Relaxed structures from a DFT study of the reaction Co* + HfCl4(g) → [1 Hf in Co's place, with 2 Cl adsorbed]* + CoCl2(g) at a top Co atom (originally bonded to 5 O) on bare CoO(100)

They can include metastable forms and reference structures, such as a clean host or a free molecule. Learned potentials proposed many of the starting structures, and made any amorphous part.

A slab (Cl2Co63HfO64, net moment 3 μB), relaxed in r2SCAN+rVV10 with the first 32 atoms held:
130
Lattice="11.9444 0 0 2.9861 11.9028 0 0 0 25" pbc="T T F"
Co 1.493 1.45 6.023
Co 4.479 1.45 6.024
Co 7.465 1.45 6.023
Co 10.451 1.45 6.024
O 2.986 2.96 6
O 5.972 2.96 6
O 8.958 2.96 6
O 11.944 2.96 6
Co 1.493 4.425 6.023
Co 4.479 4.425 6.024
Co 7.465 4.425 6.024
Co 10.452 4.425 6.024
O 2.986 5.935 6
O 5.972 5.935 6
O 8.958 5.935 6
O 11.944 5.935 6
Co 4.479 7.401 6.023
Co 7.465 7.401 6.024
Co 10.451 7.401 6.024
Co 13.438 7.401 6.024
O 2.986 8.911 6
O 5.972 8.911 6
O 8.958 8.911 6
O 11.944 8.911 6
Co 4.479 10.377 6.023
Co 7.465 10.377 6.024
Co 10.451 10.377 6.023
Co 13.438 10.377 6.024
O 2.986 11.887 6
O 5.972 11.887 6
O 8.958 11.887 6
O 11.944 11.887 6
Co 2.982 0.025 8.109
Co 5.968 0.028 8.102
Co 8.963 0.018 8.102
Co 11.949 0.023 8.109
O 1.497 1.52 8.125
O 4.472 1.522 8.125
O 7.466 1.51 8.116
O 10.455 1.508 8.116
Co 2.985 2.994 8.122
Co 5.971 2.995 8.1
Co 8.959 2.99 8.096
Co 11.946 2.994 8.1
O 1.512 4.5 8.118
O 4.459 4.5 8.118
O 7.467 4.482 8.108
O 10.45 4.482 8.108
Co 2.986 5.982 8.113
Co 5.978 5.975 8.086
Co 8.958 5.971 8.097
Co 11.938 5.975 8.086
O 4.46 7.46 8.122
O 7.468 7.471 8.106
O 10.448 7.47 8.105
O 13.457 7.459 8.122
Co 2.987 8.963 8.117
Co 5.972 8.955 8.098
Co 8.957 8.959 8.093
Co 11.945 8.954 8.097
O 4.479 10.441 8.127
O 10.45 10.446 8.114
O 13.443 10.437 8.126
O 7.462 10.45 8.115
O 0.01 0.03 10.218
O 2.982 0.035 10.225
O 5.963 0.035 10.21
O 8.963 0.019 10.209
Co 1.502 1.529 10.25
Co 4.466 1.532 10.249
Co 7.467 1.509 10.225
Co 10.453 1.505 10.226
O 5.979 2.992 10.201
O 8.96 2.996 10.201
O 11.938 2.991 10.202
Co 1.492 4.496 10.193
Co 4.479 4.496 10.193
Co 7.471 4.481 10.215
Co 10.446 4.48 10.215
O 6.001 5.971 10.159
O 8.958 5.972 10.202
O 11.916 5.97 10.16
Co 4.481 7.481 10.199
Co 7.478 7.478 10.205
Co 10.438 7.477 10.205
Co 13.437 7.48 10.199
O 5.982 8.956 10.198
O 8.957 8.965 10.198
O 11.935 8.952 10.196
Co 7.462 10.457 10.225
Co 10.449 10.452 10.221
O 2.984 3.018 10.276
O 2.988 8.963 10.274
Co 4.472 10.435 10.256
Co 13.451 10.431 10.251
O 2.986 5.997 10.403
O 1.436 4.596 12.218
O 4.539 4.599 12.218
Co 6.083 6.032 12.237
Co 11.833 6.031 12.24
O 4.548 7.414 12.23
O 13.37 7.413 12.23
Co 2.98 0.079 12.327
Co 5.971 0.094 12.311
Co 8.964 0.08 12.31
Co 11.945 0.075 12.315
O 10.451 1.547 12.321
O 7.468 1.554 12.319
Co 8.959 3.047 12.309
Co 5.977 3.056 12.303
Co 11.941 3.051 12.305
O 7.486 4.519 12.326
O 10.432 4.516 12.327
Co 8.958 6.039 12.31
O 7.488 7.524 12.31
O 10.428 7.523 12.31
Co 5.996 9.018 12.3
Co 8.958 9.031 12.299
Co 11.92 9.019 12.296
O 4.489 10.467 12.342
O 7.465 10.49 12.326
O 10.449 10.49 12.321
O 13.43 10.467 12.337
O 1.482 1.554 12.356
O 4.487 1.56 12.354
Co 2.985 3.012 12.495
Co 2.986 9.009 12.499
Hf 2.987 6.01 12.671
Cl 2.987 4.267 14.606
Cl 2.986 7.762 14.601

A slab (Cl2Co63HfO64, net moment 3 μB), relaxed in r2SCAN+rVV10 with the first 32 atoms held:
130
Lattice="11.9444 0 0 2.9861 11.9028 0 0 0 25" pbc="T T F"
Co 1.493 1.45 6.023
Co 4.479 1.45 6.024
Co 7.465 1.45 6.023
Co 10.451 1.45 6.024
O 2.986 2.96 6
O 5.972 2.96 6
O 8.958 2.96 6
O 11.944 2.96 6
Co 1.493 4.425 6.023
Co 4.479 4.425 6.024
Co 7.465 4.425 6.024
Co 10.452 4.425 6.024
O 2.986 5.935 6
O 5.972 5.935 6
O 8.958 5.935 6
O 11.944 5.935 6
Co 4.479 7.401 6.023
Co 7.465 7.401 6.024
Co 10.451 7.401 6.024
Co 13.438 7.401 6.024
O 2.986 8.911 6
O 5.972 8.911 6
O 8.958 8.911 6
O 11.944 8.911 6
Co 4.479 10.377 6.023
Co 7.465 10.377 6.024
Co 10.451 10.377 6.023
Co 13.438 10.377 6.024
O 2.986 11.887 6
O 5.972 11.887 6
O 8.958 11.887 6
O 11.944 11.887 6
Co 2.989 0.028 8.091
Co 5.973 0.025 8.094
Co 8.955 0.028 8.092
Co 11.943 0.032 8.115
O 1.492 1.521 8.121
O 4.482 1.527 8.109
O 7.459 1.524 8.108
O 10.454 1.518 8.122
Co 2.984 2.996 8.108
Co 5.971 3.002 8.097
Co 8.962 2.995 8.106
Co 11.946 2.996 8.105
O 1.505 4.501 8.124
O 4.467 4.503 8.124
O 7.463 4.491 8.12
O 10.458 4.49 8.122
Co 2.984 5.982 8.115
Co 5.968 5.976 8.102
Co 8.96 5.967 8.098
Co 11.95 5.975 8.103
O 4.463 7.459 8.133
O 7.464 7.455 8.109
O 10.453 7.454 8.11
O 13.452 7.459 8.133
Co 5.972 8.947 8.092
Co 8.959 8.948 8.091
Co 11.944 8.947 8.093
Co 2.985 8.954 8.121
O 4.468 10.438 8.114
O 7.463 10.439 8.107
O 10.452 10.438 8.106
O 13.448 10.438 8.113
O 3.011 0.049 10.171
O 5.971 0.033 10.191
O 8.928 0.04 10.171
O 11.943 0.044 10.247
Co 1.482 1.491 10.248
Co 4.484 1.514 10.221
Co 7.463 1.518 10.221
O 2.991 3.023 10.224
O 5.967 3.005 10.21
O 8.962 3.003 10.212
O 11.958 3.007 10.215
Co 1.495 4.491 10.226
Co 4.473 4.493 10.221
Co 7.466 4.487 10.227
Co 10.456 4.483 10.229
O 5.949 5.971 10.218
O 8.96 5.968 10.21
O 11.968 5.973 10.222
Co 4.466 7.512 10.238
Co 7.475 7.463 10.208
Co 10.444 7.462 10.21
Co 13.449 7.514 10.241
O 5.993 8.92 10.179
O 11.923 8.921 10.183
O 8.96 8.952 10.186
Co 7.469 10.444 10.208
Co 10.447 10.446 10.209
Co 4.486 10.454 10.189
Co 13.428 10.455 10.189
Co 10.458 1.494 10.25
O 2.985 8.966 10.294
O 2.981 6.003 10.368
O 4.625 10.461 12.17
O 13.288 10.478 12.171
Co 3.003 0.055 12.309
Co 5.972 0.082 12.297
Co 8.936 0.085 12.304
O 1.486 1.532 12.337
O 4.479 1.534 12.327
O 7.459 1.562 12.326
O 10.438 1.559 12.331
Co 2.946 2.948 12.321
Co 5.98 3.04 12.301
Co 8.96 3.046 12.322
Co 11.915 3.019 12.307
O 1.505 4.518 12.342
O 4.452 4.509 12.322
O 7.468 4.529 12.336
O 10.446 4.53 12.336
Co 6.062 6.031 12.285
Co 8.961 6.037 12.315
Co 11.859 6.034 12.292
O 7.486 7.511 12.313
O 10.436 7.515 12.316
Co 6.013 9.012 12.28
Co 8.961 9.023 12.298
Co 11.904 9.027 12.283
O 7.497 10.477 12.294
O 10.416 10.491 12.301
O 4.494 7.457 12.367
O 13.433 7.469 12.373
Co 11.936 0.024 12.506
Co 2.981 9.211 12.534
Hf 2.987 6.028 12.602
Cl 2.983 10.601 14.516
Cl 3.001 5.932 14.984

A slab (Cl2Co63HfO64, net moment 3 μB), relaxed in r2SCAN+rVV10 with the first 32 atoms held:
130
Lattice="11.9444 0 0 2.9861 11.9028 0 0 0 25" pbc="T T F"
Co 1.493 1.45 6.023
Co 4.479 1.45 6.024
Co 7.465 1.45 6.023
Co 10.451 1.45 6.024
O 2.986 2.96 6
O 5.972 2.96 6
O 8.958 2.96 6
O 11.944 2.96 6
Co 1.493 4.425 6.023
Co 4.479 4.425 6.024
Co 7.465 4.425 6.024
Co 10.452 4.425 6.024
O 2.986 5.935 6
O 5.972 5.935 6
O 8.958 5.935 6
O 11.944 5.935 6
Co 4.479 7.401 6.023
Co 7.465 7.401 6.024
Co 10.451 7.401 6.024
Co 13.438 7.401 6.024
O 2.986 8.911 6
O 5.972 8.911 6
O 8.958 8.911 6
O 11.944 8.911 6
Co 4.479 10.377 6.023
Co 7.465 10.377 6.024
Co 10.451 10.377 6.023
Co 13.438 10.377 6.024
O 2.986 11.887 6
O 5.972 11.887 6
O 8.958 11.887 6
O 11.944 11.887 6
Co 2.986 0.025 8.097
Co 5.973 0.021 8.098
Co 8.958 0.025 8.097
Co 11.946 0.024 8.098
O 1.495 1.515 8.117
O 4.477 1.521 8.117
O 7.461 1.514 8.111
O 10.455 1.517 8.117
Co 2.98 2.999 8.104
Co 5.97 2.997 8.096
Co 8.959 2.997 8.097
Co 11.948 3 8.103
O 1.497 4.502 8.127
O 4.465 4.5 8.121
O 7.462 4.487 8.114
O 10.46 4.496 8.123
Co 2.977 5.978 8.116
Co 5.974 5.973 8.094
Co 8.959 5.973 8.099
Co 11.948 5.976 8.125
O 4.466 7.453 8.123
O 7.462 7.463 8.11
O 10.461 7.464 8.121
O 13.441 7.456 8.132
Co 5.973 8.95 8.094
Co 2.983 8.954 8.097
Co 8.96 8.951 8.095
Co 11.95 8.951 8.102
O 4.482 10.438 8.114
O 7.462 10.445 8.111
O 10.456 10.44 8.116
O 13.44 10.442 8.114
O 2.989 0.033 10.206
O 5.968 0.032 10.201
O 8.954 0.031 10.199
O 11.948 0.022 10.205
Co 1.487 1.512 10.229
Co 4.475 1.514 10.222
Co 7.462 1.511 10.219
Co 10.453 1.519 10.224
O 2.97 3.017 10.216
O 5.96 2.996 10.205
O 8.947 2.99 10.19
O 11.957 2.997 10.215
Co 1.478 4.507 10.244
Co 4.477 4.491 10.208
Co 7.468 4.486 10.218
Co 10.454 4.499 10.215
O 5.973 5.97 10.2
O 8.945 5.975 10.201
Co 4.481 7.477 10.203
Co 7.477 7.472 10.214
Co 10.462 7.464 10.213
Co 13.433 7.48 10.247
O 5.977 8.95 10.197
O 2.997 8.957 10.201
O 8.951 8.966 10.182
O 11.967 8.962 10.214
Co 4.487 10.447 10.219
Co 7.467 10.446 10.218
Co 10.454 10.44 10.224
Co 13.433 10.456 10.219
O 11.964 5.988 10.289
O 2.98 5.988 10.357
O 10.414 7.58 12.239
Co 2.982 0.061 12.315
Co 5.979 0.076 12.307
Co 8.956 0.087 12.307
Co 11.934 0.09 12.309
O 1.487 1.516 12.328
O 4.485 1.537 12.331
O 10.452 1.548 12.317
O 7.461 1.557 12.324
Co 3.025 2.959 12.314
Co 6.006 3.046 12.301
Co 8.955 3.041 12.304
Co 11.931 3.057 12.318
O 4.491 4.526 12.295
O 7.47 4.529 12.319
O 10.401 4.463 12.254
Co 6.059 6.029 12.284
Co 8.975 6.033 12.316
O 4.501 7.459 12.276
O 7.477 7.511 12.313
Co 5.996 9.004 12.293
Co 8.957 9.026 12.301
Co 11.931 9.002 12.324
Co 2.975 9.097 12.282
O 4.489 10.458 12.319
O 7.463 10.481 12.316
O 10.45 10.499 12.31
O 13.418 10.505 12.321
O 1.578 4.474 12.351
O 13.537 7.549 12.356
Hf 2.974 6.007 12.623
Co 11.76 6.022 12.559
Cl 11.697 6.03 14.766
Cl 3.414 6.004 14.955

A slab (Cl2Co63HfO64, net moment 3 μB), relaxed in r2SCAN+rVV10 with the first 32 atoms held:
130
Lattice="11.9444 0 0 2.9861 11.9028 0 0 0 25" pbc="T T F"
Co 1.493 1.45 6.023
Co 4.479 1.45 6.024
Co 7.465 1.45 6.023
Co 10.451 1.45 6.024
O 2.986 2.96 6
O 5.972 2.96 6
O 8.958 2.96 6
O 11.944 2.96 6
Co 1.493 4.425 6.023
Co 4.479 4.425 6.024
Co 7.465 4.425 6.024
Co 10.452 4.425 6.024
O 2.986 5.935 6
O 5.972 5.935 6
O 8.958 5.935 6
O 11.944 5.935 6
Co 4.479 7.401 6.023
Co 7.465 7.401 6.024
Co 10.451 7.401 6.024
Co 13.438 7.401 6.024
O 2.986 8.911 6
O 5.972 8.911 6
O 8.958 8.911 6
O 11.944 8.911 6
Co 4.479 10.377 6.023
Co 7.465 10.377 6.024
Co 10.451 10.377 6.023
Co 13.438 10.377 6.024
O 2.986 11.887 6
O 5.972 11.887 6
O 8.958 11.887 6
O 11.944 11.887 6
Co 2.987 0.022 8.119
Co 5.974 0.02 8.094
Co 8.957 0.021 8.093
Co 11.943 0.022 8.096
O 1.503 1.517 8.113
O 4.468 1.518 8.112
O 7.466 1.515 8.108
O 10.451 1.513 8.109
Co 2.986 3.004 8.116
Co 5.977 3.002 8.091
Co 8.958 2.999 8.098
Co 11.94 3.002 8.091
O 1.503 4.502 8.127
O 4.47 4.503 8.126
O 7.469 4.5 8.111
O 10.447 4.5 8.111
Co 2.987 5.973 8.119
Co 5.969 5.971 8.104
Co 8.957 5.979 8.098
Co 11.948 5.97 8.104
O 4.469 7.457 8.128
O 7.457 7.466 8.12
O 10.456 7.464 8.119
O 13.45 7.455 8.127
Co 11.946 8.947 8.096
Co 2.989 8.957 8.098
Co 5.971 8.953 8.102
Co 8.955 8.952 8.099
O 4.483 10.441 8.124
O 7.459 10.442 8.12
O 10.456 10.432 8.11
O 13.436 10.431 8.112
O 5.991 0.008 10.18
O 8.958 0.024 10.192
O 11.927 0.006 10.186
Co 1.487 1.52 10.19
Co 4.487 1.518 10.188
Co 7.468 1.513 10.216
Co 10.448 1.515 10.217
O 2.985 3.03 10.248
O 6.002 3.025 10.172
O 8.958 3.008 10.202
O 11.914 3.025 10.172
Co 1.502 4.457 10.248
Co 4.469 4.457 10.249
Co 7.471 4.498 10.22
Co 10.444 4.499 10.22
O 5.951 5.973 10.221
O 8.957 5.983 10.212
O 11.964 5.974 10.22
Co 4.479 7.487 10.219
Co 7.465 7.476 10.222
Co 10.447 7.473 10.22
Co 13.443 7.484 10.217
O 11.95 8.944 10.21
O 2.993 8.954 10.216
O 5.969 8.953 10.22
O 8.953 8.951 10.204
Co 10.452 10.442 10.215
Co 13.432 10.448 10.215
Co 4.493 10.471 10.236
Co 7.459 10.464 10.236
O 2.988 0.033 10.272
O 2.985 5.988 10.356
O 1.343 1.582 12.17
O 4.629 1.575 12.168
Co 5.979 0.082 12.3
Co 8.956 0.092 12.303
Co 11.939 0.092 12.302
O 7.497 1.553 12.308
O 10.42 1.554 12.309
Co 6.022 3.045 12.296
Co 8.958 3.056 12.306
Co 11.895 3.053 12.296
O 7.478 4.534 12.338
O 10.437 4.539 12.337
Co 6.05 6.031 12.289
Co 8.958 6.044 12.323
Co 11.866 6.04 12.29
O 4.466 7.477 12.327
O 7.472 7.509 12.325
O 10.446 7.521 12.324
O 13.458 7.492 12.329
Co 5.989 9.017 12.312
Co 8.96 9.026 12.304
Co 11.928 9.031 12.302
Co 2.983 9.077 12.294
O 4.478 10.463 12.341
O 7.48 10.463 12.34
O 10.455 10.486 12.313
O 13.426 10.487 12.317
O 1.479 4.539 12.356
O 4.484 4.529 12.358
Co 2.992 0.027 12.491
Co 2.989 2.721 12.562
Hf 2.986 5.954 12.585
Cl 2.988 1.266 14.522
Cl 2.98 6.068 14.968
